Calculated properties

G0W0@ωB97X-D3(BJ)//ωB97X-D3(BJ) gives gaseous AlCl2(dmae) (name: dichloro(2-dimethylaminoethoxo)aluminium) (remark: not checked against measurements) a BE of occupied level 20 (levels counted from the highest, degeneracies grouped) of 24.2 eV, a BE of occupied level 21 (levels counted from the highest, degeneracies grouped) of 24.3 eV, a BE of occupied level 22 (levels counted from the highest, degeneracies grouped) of 24.6 eV, a BE of occupied level 23 (levels counted from the highest, degeneracies grouped) of 30.0 eV and a BE of occupied level 24 (levels counted from the highest, degeneracies grouped) of 30.9 eV.